DFT results

compound & symmetry & system & method & remark & result & lab value \\
\hline
F6LiRu & P312, trigonal & +3% biaxial strain in the (11-20) plane, other dimensions held & vdW-DF-C09 & - & net magnetic moment μ 0.38 μB/atom & - \\
B1 strontium oxide & - & at 4 GPa & LDA (VWN) & - & average electron effective mass 0.49 m_0 & SrO (Fm-3m) at ambient pressure: electron mass = 0.77 m_e (polaron, Hall mobility) \\
FeTi2 & Cmcm, orthorhombic & - & DFT-HSE06 & without LO-TO splitting & ω_max(Γ) 302 cm⁻¹ & - \\
W2NiAl3 & R-3m & - & DFT-HSE06 & - & elastic tensor component C33 497.3 GPa; elastic tensor component C44 139.6 GPa; Poisson's ratio νH in the Hill approximation 0.221; polycrystalline longitudinal elastic wave velocity vl 6.252 km s⁻¹; speed of sound (shear waves, polycrystal) 3.740 km s⁻¹; Debye temperature from elastic constants 516.8 K & - \\